Fe13La6Sn (I4/mcm) by DFT (r2SCAN) => NN Fe–Fe separation 2.43 Å, dNN(La–Fe) 3.15 Å, dNN(La–Sn) 3.44 Å
C16H16Cl4N2O6U (P-1) by r2SCAN+rVV10 => dNN(H–O) 1.02 Å, dNN(N–H) 1.03 Å, dNN(H–C) 1.08 Å, dNN(C–O) 1.23 Å, NN C–C separation 1.34 Å, dNN(U–O) 1.77 Å
LaMg2Al2 (I4/mmm) by DFT (r2SCAN) => NN Al–Al separation 2.53 Å, dNN(Mg–Al) 2.84 Å, dNN(La–Al) 3.42 Å
NiSc3Si2 (Pnma) by DFT (r2SCAN) => dNN(Ni–Si) 2.33 Å, dNN(Sc–Ni) 2.62 Å
BFe3 (P4_2/n) by DFT (r2SCAN) => dNN(Fe–B) 2.12 Å
Na2O5OsSr (Immm) by DFT (r2SCAN) => dNN(Os–O) 1.90 Å, dNN(Na–O) 2.30 Å, dNN(Sr–O) 2.73 Å
CsMgScSe3 (P2_1/m) by r2SCAN+rVV10 => dNN(Mg–Se) 2.49 Å, dNN(Sc–Se) 2.61 Å, dNN(Cs–Se) 3.56 Å
Ir2ScTi (P4/mmm) by DFT (r2SCAN) => dNN(Sc–Ir) 2.74 Å, dNN(Ti–Ir) 2.74 Å
AsBi3Te2 (C2/c) by r2SCAN+rVV10 => dNN(Bi–As) 2.94 Å, dNN(Bi–Te) 3.11 Å
LaCu2ZnAl (I-4m2) by DFT (r2SCAN) => dNN(Cu–Al) 2.51 Å, NN Cu–Cu separation 2.51 Å, dNN(Cu–Zn) 2.51 Å, dNN(La–Cu) 3.20 Å
TlFeCl4 (P21/m) by r2SCAN+U+rVV10 => dNN(Fe–Cl) 2.21 Å, dNN(Tl–Cl) 3.21 Å
AgAl2Zr (P4/mmm) by DFT (r2SCAN) => dNN(Ag–Al) 2.90 Å, dNN(Zr–Al) 2.90 Å
Ba7Sr6 (Cm) by DFT (r2SCAN) => NN Ba–Ba separation 3.99 Å, NN Sr–Sr separation 4.01 Å, dNN(Ba–Sr) 4.25 Å
Nb6NiGa (Pm-3) by DFT (r2SCAN) => NN Nb–Nb separation 2.51 Å, dNN(Nb–Ni) 2.85 Å, dNN(Nb–Ga) 2.87 Å
TlAuZrTe3 (P21/m) by r2SCAN+rVV10 => dNN(Au–Te) 2.72 Å, dNN(Zr–Te) 2.84 Å, dNN(Tl–Te) 3.37 Å
HfTi2B6 (P6/mmm) by DFT (r2SCAN) => NN B–B separation 1.73 Å, dNN(Ti–B) 2.42 Å, dNN(Hf–B) 2.44 Å